Calculated properties

r2SCAN ΔSCF on HSE06 geometries run on amorphous Al2O3 with an amorphous ZrO2 overlayer, Zr atom (bonded to 6 O at 2.04 to 2.31 Å; 3.6 Å from the defect's centre; 3.6 Å into the amorphous ZrO2 from the interface) at an O vacancy (charge +2; 4.2 Å into the amorphous ZrO2 from the interface) in a stack (remark: atoms' shifts narrowly missed their lab check; one small model of the interface; includes a wider rearrangement of the stack; atoms move off their sites) finished: Zr 3d BE shift vs. the same atom without the defect = 0.35 eV